Simulation summary

[MACE-MPA-0 (machine-learned potential)] diamond cubic Si (space group Fd-3m): Voigt–Reuss–Hill shear modulus = 49.18 GPa, VRH Young's modulus = 124.0 GPa, C11 = 127.3 GPa, C12 = 65.87 GPa, C44 = 67.41 GPa, VRH Poisson's ratio = 0.261; vs observed: shear modulus = 66.7 GPa (298 K, Voigt-Reuss-Hill average), Young's modulus = 160 GPa (300 K, nominal value), C11 = 165.77 GPa (diamond structure, 298 K), C12 = 64 GPa (cubic, single crystal, 298 K, adiabatic), C44 = 79.6 GPa (single crystal, 298 K, adiabatic), Poisson's ratio = 0.28 (cubic)
[PET-MAD-S 1.6 (machine-learned potential)] ordered Nb0.5Ta0.5B (space group P4/mmm), using the NbTaC2 cell parameters: Voigt–Reuss–Hill shear modulus = 185.3 GPa, VRH Young's modulus = 454.1 GPa, C11 = 512.0 GPa, C12 = 231.0 GPa, C13 = 85.04 GPa, C33 = 653.1 GPa
[PET-OMat-S (machine-learned potential)] gallium aluminum antimonide Ga4Al3Sb7 (space group R3m): Voigt–Reuss–Hill shear modulus = 28.76 GPa, VRH Young's modulus = 71.69 GPa, C11 = 90.40 GPa, C12 = 28.20 GPa, C13 = 22.70 GPa, C33 = 96.14 GPa
[DFT (PBEsol)] ordered Cd0.25Hg0.75S0.75Te0.25 (space group P3m1): Voigt–Reuss–Hill shear modulus = 13.82 GPa, VRH Young's modulus = 38.18 GPa, C11 = 73.24 GPa, C12 = 46.36 GPa, C13 = 38.95 GPa, C33 = 85.39 GPa